Computed values

Compound & Symmetry & Functional & Result \\
\hline
PtAu$_{3}$In$_{2}$ & #12 & DFT (r2SCAN) & ρλ figure of merit along the worst transport axis 17.5 ×10⁻¹⁶ Ω m² \\
C$_{34}$H$_{44}$ & #2 & r²SCAN+rVV10 & ⟨V$_{Bader}$⟩(C) 9.4 Å^3; ⟨V$_{Bader}$⟩(H) 6.9 Å^3 \\
Ba$_{2}$Mg$_{2}$Ag & #15 & DFT (r2SCAN) & ⟨V$_{Bader}$⟩(Ba) 35.8 Å^3; ⟨V$_{Bader}$⟩(Mg) 27.4 Å^3; ⟨V$_{Bader}$⟩(Ag) 50.7 Å^3 \\
AgAu$_{5}$Si & #123 & DFT (r2SCAN) & C11 166 GPa; C12 118 GPa; C13 119 GPa; C33 178 GPa; C44 34.8 GPa; C66 23.2 GPa \\
Ca3Zn2Al4 & C2/m & DFT (r2SCAN) & C46 -7.2 GPa \\
LaIr$_{2}$In$_{7}$ & #139 & DFT (r2SCAN) & σ$_{abs}$/V for a small spherical nanoparticle in water at λ = 400–700 nm 20 μm²/μm³; σ$_{abs}$/V for a small spherical nanoparticle in water at λ = 700–1350 nm 5.6 μm²/μm³ \\
HfZrCSe & #187 & DFT (r2SCAN) & N_5d(E$_{F}$) of Hf in states/(eV·Hf atom) 0.25; N_4d(E$_{F}$) of Zr in states/(eV·Zr atom) 0.30; N_2p(E$_{F}$) of C in states/(eV·C atom) 0.027; N_4p(E$_{F}$) of Se in states/(eV·Se atom) 0.021 \\
NaNiFeF$_{6}$ & #163 & r²SCAN+U & V$_{zz}$(Na) -0.065 ×10²¹ V/m²; Na quadrupolar asymmetry parameter η$_{Q}$ 0.00; Na quadrupolar coupling constant C$_{Q}$ (absolute value) 0.164 MHz; highest NQR transition frequency for Na 0.082 MHz; V$_{zz}$(Ni) 0.29 ×10²¹ V/m²; Ni quadrupolar asymmetry parameter η$_{Q}$ 0.00 \\
LaCu8Al4 & I4/mmm & DFT (r2SCAN) & V$_{zz}$(La) 5.27 ×10²¹ V/m²; La quadrupolar asymmetry parameter η$_{Q}$ 0.00; La quadrupolar coupling constant C$_{Q}$ (absolute value) 26.2 MHz; highest NQR transition frequency for La 5.62 MHz; V$_{zz}$(Al) 0.83 ×10²¹ V/m²; Al quadrupolar asymmetry parameter η$_{Q}$ 0.79 \\
Na$_{2}$Cd$_{2}$PoO$_{6}$ & #12 & DFT (r2SCAN) & per-atom electron population of the occupied Cd(4d) states 9.9; VBM-referenced center of mass of the occupied Cd 4d partial DOS -6.44 eV; per-atom electron population of the occupied Po(6p) states 1.4; VBM-referenced center of mass of the occupied Po 6p partial DOS -4.34 eV; per-atom electron population of the occupied O(2p) states 5.1; VBM-referenced center of mass of the occupied O 2p partial DOS -2.00 eV \\
CuCo$_{2}$(AsO$_{4}$)$_{2}$ & #2 & hybrid DFT (HSE06) & calculated minimum direct band gap 3.29 eV \\
Y$_{8}$As$_{3}$PS$_{4}$ & #166 & DFT (r2SCAN) & ħω_p 4.60 eV; √⟨v_F²⟩ 7.86 ×10⁵ m/s; resistivity–mean free path product (ρλ) 19.0 ×10⁻¹⁶ Ω m²; lowest plasma frequency ω$_{p}$ 4.53 eV; highest plasma frequency ω$_{p}$ in any direction 4.74 eV; ρλ product along the best axis 18.1 ×10⁻¹⁶ Ω m² \\